Computed values

* TiSnSSe3 in Cm, sheet, 2 layers: HSE06+D3(BJ) DOS within ~0.2 eV of E_F 0.106 states/eV per atom